Calculated properties

Task: estimate the r2SCAN result for YVRu2 [P4/mmm].
Answer: states at the Fermi level per eV per atom of its element (Y 4d) 0.45, states at the Fermi level per eV per atom of its element (V 3d) 0.93 and states at the Fermi level per eV per atom of its element (Ru 4d) 0.46

Task: estimate the r2SCAN result for Ti$_3$ZnAl [Cmcm].
Answer: states at the Fermi level per eV per atom of its element (Ti 3d) 0.63, states at the Fermi level per eV per atom of its element (Zn 3d) 0.011 and states at the Fermi level per eV per atom of its element (Al 3p) 0.19